Calculated properties

zinc-blende GaAs, Pt replacing Ga (Pt_Ga), charge +1 by r2SCAN (remark: rough, as its electronic state depends on the k-points; rough, as its distortion may be an artifact of one k-point; sensitive to a small gap between the defect's levels) => stretching force constant between Pt and As (the 2 nearest As) 7.5 eV/Å², stretching force constant between Pt and As (the 3rd to 4th nearest As) 6.7 eV/Å²